Simulation summary

crystal	functional	distance to the nearest Ru atom (at its lowest site) [Å]	height above the clean surface's outermost atom (at its lowest site) [Å]	Bader charge (at its lowest site) [e]	magnitude of its Hirshfeld spin moment (at its lowest site) [μB]
a single Si adatom on bare RuAl(110)	rev-vdW-DF2	2.28	1.71	0.38	0.00